Mg2ZnCdSn2O8 [Imm2] by PBE0 => K_0 147 GPa
LuNbO4 [Cmcm] by optB86b-vdW => calculated smallest direct gap 4.258 eV
BaPd2P4 [I4/mmm] by BEEF-vdW => E_form -0.6 eV per atom
RbBaSrTlI6 [R3] by vdW-DF2 => E_form -1.8 eV per atom
NaLiSn2I6 [R3] by r2SCAN meta-GGA => elastic stiffness constant C13 6.90 GPa, elastic stiffness constant C33 17.55 GPa, elastic stiffness constant C44 6.51 GPa, Poisson's ratio ν_H in the Hill approximation 0.285, longitudinal wave velocity of the polycrystalline aggregate 1.967 km/s, transverse sound velocity v_t of the polycrystalline aggregate 1.079 km/s
Ca2HgZnSe4 [R3m] by vdW-DF2 => m_e* 0.09 m0
GeAs2Te4 [R-3m], (0001)-plane biaxial strain: +2.4%, cell clamped out of plane by r²SCAN+rVV10 (remark: without LO-TO splitting) => ω_max(Γ) 189 cm^-1
Sb2Se3 [Fdd2] by HSE06 hybrid DFT => calculated energy band gap 1.2 eV; vs measured: Sb2Se3 (Pnma): band gap 1.2 eV (300 K)